formula, symmetry, system, method, calculated minimum direct band gap [eV]
Pt2Ge2TeS, P21, at 20 GPa, DFT-HSE06, 1.364